Computed values

Crystal  Symmetry  Case  Method  Remark  Result  expt.
zinc-blende boron phosphide  -  uniaxially strained by -1.2% along [001]  r2SCAN meta-GGA  -  density 3.005 g/cm³; mean distance to the nearest neighbour 1.957 Å; shortest distance from B to its first shell of neighbours 1.957 Å; longest distance from B to its first shell of neighbours 1.957 Å; mean transverse strain 0.211 %  unstrained BP (sphalerite, F-43m): density 2.97 g/cm³ (theoretical (X-ray) density)
CsRbMg2As2  P4mm, #99  -  DFT (PBEsol)  -  mean electron mass 0.14 m_e  -
CaYPt2  P4/mmm, #123  uniaxially strained by +1.5% along [001]  r2SCAN meta-GGA  -  mean transverse strain -0.403 %  -
TiSn3S6Te2  P3m1, #156  uniaxially strained by -1.5% along [11-20]  HSE06+D3(BJ)  -  density of states within about 0.4 eV of the Fermi level 0.155 states/eV per atom; energy relative to the unstrained cell 1.564 meV/atom; uniaxial stress, positive in tension -1.665 GPa  -
TiRuAl2  F-43m  at 4 GPa  r2SCAN meta-GGA  -  lattice constant a 6.073 Å; density 6.017 g/cm³; mean distance to the nearest neighbour 2.630 Å; shortest distance from Ru to its first shell of neighbours 2.630 Å; longest distance from Ru to its first shell of neighbours 2.630 Å; change in volume -2.160 %  -
Hg3ZnSe4  R3m  +2% biaxial strain in the (11-20) plane  DFT (PBEsol)  -  volume 28 Å³/atom  -
TiRu2PtAl2  Cmmm  -  DFT (PBEsol)  -  lowest optical phonon at the zone centre (negative if imaginary) 116.2 cm⁻¹  -
Mg3Hg3Se5Te  P3m1  -  r2SCAN meta-GGA  -  energy of formation -0.8 eV/atom  -
Ag5AuIn2  I4/mmm, #139  -  r2SCAN meta-GGA  -  density 10.92 g/cm³; mean distance to the nearest neighbour 2.915 Å; lattice constant a 5.830 Å; lattice constant c 8.642 Å; mean distance from the Ag site to its 12 nearest neighbours 2.962 Å  -
NbCo2Ga  I4/mmm, #139  -  PBEsol+DMFT  -  largest lasting moment of a d shell in the paramagnet 0.573 μB; largest instantaneous moment of a d shell 1.698 μB; mass enhancement of the quasiparticles 2.049  -
Y2TaNbO8  C2, #5  -  r2SCAN meta-GGA  -  hole mass (harmonic mean over directions) 1.823 m_e; shear modulus (Hill average) 72.51 GPa; Young's modulus (Hill average) 188.8 GPa; highest zone-centre vibration of the computed cell 818.6 cm⁻¹; energy of mixing from YTaO4 and YNbO4 in the C2/c structure 0.261 meV/atom; Poisson's ratio (Hill average) 0.302  -
GaAlPAs  R3m, #160  -  r2SCAN meta-GGA  without LO-TO splitting  top optical phonon 428 cm-1  -